Task: estimate the r2SCAN result for rhombohedral ordered MgZr0.5Ti0.5O3 [R3] (biaxial ε∥ = -1.2%, (11-20) plane) (remark: doubtful).
Answer: CBM effective mass 4.52 m₀

Q: What does PBEsol give for Mg3Pb3Se5Te [P3m1] (on the lattice of Mg3Cd3Se5Te)?
A: The CBM effective mass is 0.46 m₀.

Q: What does AK13 give for rhombohedral CsKInBi intermetallic [R3m]?
A: The CBM effective mass is 0.68 m₀.

Q: What does rev-vdW-DF2 give for orthorhombic GaBN2 [Aem2] (at 2 gigapascals) (remark: doubtful)?
A: The CBM effective mass is 0.55 m₀.

Q: What does PBEsol give for orthorhombic RbAlS2 (rubidium aluminum sulfide) [Immm]?
A: The CBM effective mass is 0.32 m₀.

Task: estimate the PBEsol result for monoclinic GaAlBP3 [Cm] (in the GaAlBAs3 lattice) (remark: doubtful).
Answer: CBM effective mass 0.36 m₀

Q: What does r2SCAN give for Cs3RbO2 [P-4m2]?
A: The CBM effective mass is 0.37 m₀.

Task: estimate the r2SCAN result for triclinic BaAg2SiTeS2Se [P1].
Answer: CBM effective mass 0.50 m₀